diffusion of the Co vacancy along the coincidence interface of Si-terminated CoSi2(111) with Ti(0001), commensurate 7:12 supercell, rotated 10.9°, with Ti strained -2.2%/-2.2%; RPBE (remark: the same calculation in r2SCAN missed its lab check; an idealized interface; may depend on the cell's width; metastable, as the host can rebuild around the defect; not relaxed in its magnetic state; the interface was relaxed in a higher electronic state); defect segregation energy with respect to bulk CoSi2 (negative = bound): -0.26 eV
diffusion of the Si vacancy along the Σ3 (112)[1-10] symmetric tilt grain boundary in fluorite CoSi2; RPBE (remark: not checked against measurements); defect segregation energy with respect to bulk CoSi2 (negative = bound): -0.76 eV
diffusion of the Co vacancy along the coincidence interface of Si-terminated CoSi2(111) with Ta-terminated WC-type TaN(0001), matched at 7:12 surface cells, rotated by 10.9°, TaN strained by -2.2% and -2.2%; RPBE (remark: the same calculation in r2SCAN missed its lab check; an idealized interface); defect segregation energy with respect to bulk CoSi2 (negative = bound): -0.65 eV